Formula & Space group & Method & Result & measured \\
\hline
NaZnAs (sodium zinc arsenide) & P4/nmm, No. 129 & r²SCAN+rVV10 & theoretical density 4.55 g/cc; ΔE vs. competing phases -105 meV/atom; atomization energy per atom 2.49 eV/atom & - \\
Sr$_{2}$MnReO$_{6}$ (strontium manganese rhenium oxide) & C2/m, No. 12 & r²SCAN+U & theoretical density 6.66 g/cc; density of states at the Fermi level 0.324 per eV per atom & - \\
Mn$_{2}$Si (manganese silicide) & P6$_{3}$/mmc, No. 194 & DFT (r2SCAN) & theoretical density 6.05 g/cc; ΔE vs. competing phases 90 meV/atom; atomization energy per atom 3.97 eV/atom; density of states at the Fermi level 0.34 per eV per atom & Mn2Si (phase not stated): density 6.2 g/cm³ (288 K) \\
Lu3Os3Ga8Sb & Pm-3m & r²SCAN0 & theoretical density 11.51 g/cc; ΔE vs. competing phases 33 meV/atom & - \\
PaZn$_{3}$ intermetallic & P6$_{3}$/mmc, No. 194 & DFT (r2SCAN) & theoretical density 9.67 g/cc; ΔE vs. competing phases 79 meV/atom; atomization energy per atom 2.76 eV/atom; density of states at the Fermi level 1.04 per eV per atom & - \\
YFe3Al9 & C2/m & DFT (r2SCAN) & theoretical density 4.24 g/cc; ΔE vs. competing phases -3 meV/atom; atomization energy per atom 4.22 eV/atom; density of states at the Fermi level 0.33 per eV per atom & - \\
Sc$_{3}$HgN (scandium mercury nitride) & Pm$\bar{3}$m, No. 221 & DFT (r2SCAN) & theoretical density 6.70 g/cc; ΔE vs. competing phases -106 meV/atom; atomization energy per atom 4.71 eV/atom; density of states at the Fermi level 0.16 per eV per atom & - \\
thortveitite-type Sc$_{2}$Ge$_{2}$O$_{7}$ & C2/m, No. 12 & DFT (r2SCAN) & theoretical density 4.19 g/cc; ΔE vs. competing phases 17 meV/atom; atomization energy per atom 5.97 eV/atom & - \\
CoSn intermetallic & P2$_{1}$3, No. 198 & DFT (PBEsol) & theoretical density 9.78 g/cc; ΔE vs. competing phases 155 meV/atom; density of states at the Fermi level 0.34 per eV per atom & - \\
SrCo4(TeO3)4Cl2 & C2/c & r²SCAN+U+rVV10 & theoretical density 4.98 g/cc; ΔE vs. competing phases 20 meV/atom & - \\
TlTmTe2 & R-3m & HSEsol & theoretical density 7.99 g/cc; ΔE vs. competing phases -51 meV/atom & density 7.58 g/cm³ (α-NaFeO2 type, X-ray density) \\
Sb$_{6}$O$_{13}$ & Imm2, No. 44 & r²SCAN+rVV10 & theoretical density 5.74 g/cc; ΔE vs. competing phases 76 meV/atom; atomization energy per atom 4.30 eV/atom & - \\
α-Rh$_{2}$O$_{3}$ & - & DFT (r2SCAN) & theoretical density 7.97 g/cc; ΔE vs. competing phases 7 meV/atom; atomization energy per atom 4.77 eV/atom & density 8.2 g/cm³ (hexagonal, 298 K) \\
CuAu2VTe4 & P-42m & r²SCAN+rVV10 & theoretical density 7.60 g/cc; ΔE vs. competing phases 64 meV/atom; atomization energy per atom 3.53 eV/atom & - \\
rocksalt HoAs & - & DFT (r2SCAN) & theoretical density 8.28 g/cc; ΔE vs. competing phases -299 meV/atom; density of states at the Fermi level 0.08 per eV per atom & - \\
SrLaTe$_{2}$ (strontium lanthanum telluride) & R$\bar{3}$m, No. 166 & DFT (r2SCAN) & theoretical density 5.62 g/cc; ΔE vs. competing phases 42 meV/atom; atomization energy per atom 4.46 eV/atom; density of states at the Fermi level 0.51 per eV per atom & - \\
Na2NiVF7 & Imma & r²SCAN+U & theoretical density 3.48 g/cc; ΔE vs. competing phases 7 meV/atom & - \\
Cd2Zn & Fm-3m & DFT (r2SCAN) & theoretical density 7.50 g/cc; ΔE vs. competing phases 64 meV/atom; atomization energy per atom 1.14 eV/atom; density of states at the Fermi level 0.34 per eV per atom & - \\
SiSe & Cmc2$_{1}$, No. 36 & DFT (r2SCAN) & theoretical density 3.47 g/cc; ΔE vs. competing phases 54 meV/atom; atomization energy per atom 3.94 eV/atom & - \\
KCu$_{2}$Cl$_{3}$ (potassium copper chloride) & Immm, No. 71 & r²SCAN+rVV10 & theoretical density 3.55 g/cc; atomization energy per atom 3.31 eV/atom & - \\
Li2PbSiO4 & I-42m & DFT (r2SCAN) & theoretical density 5.66 g/cc; ΔE vs. competing phases 40 meV/atom; atomization energy per atom 5.07 eV/atom & - \\
GdNiO$_{3}$ (gadolinium nickel oxide) & Pnma, No. 62 & DFT (r2SCAN) & theoretical density 8.17 g/cc; ΔE vs. competing phases -66 meV/atom; atomization energy per atom 5.90 eV/atom; density of states at the Fermi level 0.11 per eV per atom & - \\
Ti$_{7}$Ni$_{3}$ intermetallic & P4/mmm, No. 123 & DFT (r2SCAN) & theoretical density 5.77 g/cc; ΔE vs. competing phases 14 meV/atom; atomization energy per atom 4.91 eV/atom; density of states at the Fermi level 0.79 per eV per atom & Ti7Ni3 (amorphous): density 5.54 g/cm³ \\
NaGaTe2 & R-3m & r²SCAN+rVV10 & theoretical density 5.33 g/cc; atomization energy per atom 2.84 eV/atom; density of states at the Fermi level 0.239 per eV per atom & - \\